DFT results

type III KGdP4O12 | DFT-r2SCAN | per-atom electron population of the occupied K(3p) states 6.0 | K 3p-band center vs. VBM (occupied states) -10.76 eV | per-atom electron population of the occupied Gd(5d) states 1.1 | Gd 5d-band center vs. VBM (occupied states) -3.66 eV | per-atom electron population of the occupied Gd(4f) states 7.0 | Gd 4f-band center vs. VBM (occupied states) -2.10 eV
LuSI (Pmmn) | r2SCAN+rVV10 | conduction-band effective mass 0.71 m₀
strontium platinum tin oxide (Sr2PtSnO6) (P2_1/c, monoclinic) | DFT-r2SCAN | V/N 12.8 Å3/atom
Zr-Pd-Pt compound Zr2Pd3Pt3 (Pmmm, orthorhombic) | DFT-r2SCAN | CIELAB lightness L* 83 | CIELAB a* 0.00 | b* (CIELAB color) -1 | C*_ab 1
Y4IrAg (F-43m) | DFT-r2SCAN | wavelength of the dip in R(λ) 650 nm | R_min at the reflectivity dip 51 %
LiMgPdSn-type MnFeNiGa | DFT-r2SCAN | on-site magnetic moment m_Fe 2.12 μB | on-site magnetic moment m_Ni 0.41 μB
Na2H2S (I4/mmm, tetragonal) | DFT-r2SCAN | energy above the convex hull 39 meV/atom | energy of cohesion 2.68 eV per atom | ρ 1.82 g/cc
barium gold fluoride (BaAu2F8) (I422, tetragonal) | DFT-HSE06 | theoretical minimum direct energy gap 4.59 eV | theoretical band gap with SOC 4.45 eV | theoretical smallest direct gap including spin–orbit coupling (SOC) 4.49 eV